Within HSE06 on r2SCAN geometries, a Ga atom (bonded to 5 O; 3.85 Å from the defect) at an O vacancy holding two H (charge 0; as two H on metals; the missing O was bonded to 3 In and 1 Zn; nearest metals Zn at 1.9 Å, In at 2.2 Å, In at 2.2 Å, In at 2.3 Å and Zn at 3.0 Å) in a-InGaZnO4 (remark: such values missed their lab check; a learned potential made the glass) is found to have a quadrupole coupling C_Q of ⁷¹Ga of 10.4 MHz.